Calculated properties

DFT-r2SCAN run on rhombohedral K2CaSi4 (R3m) finished: magnetization M = 0.0 μB per atom
r2SCAN+U run on tetragonal SrLaMnWO6 (I-4) finished: magnetization M = 0.0 μB per atom
DFT-r2SCAN run on tetragonal Sr2CrRuO6 (P4/mbm) finished: magnetization M = 0.0 μB per atom
r2SCAN+rVV10 run on monoclinic In(OH)3 (indium hydroxide) (Cm) finished: magnetization M = 0.0 μB per atom
DFT-PBE run on tetragonal KFe2P2 (I4/mmm) finished: magnetization M = 0.0 μB per atom
r2SCAN+rVV10 run on orthorhombic Be2As2O7 (Cmmm) finished: magnetization M = 0.0 μB per atom
r2SCAN+U run on monoclinic TlNi3O6 (C2/m) (remark: the magnetic order is undecided) finished: magnetization M = 0.3 μB per atom
DFT-r2SCAN run on monoclinic UGaGe (Cc) finished: magnetization M = 1.0 μB per atom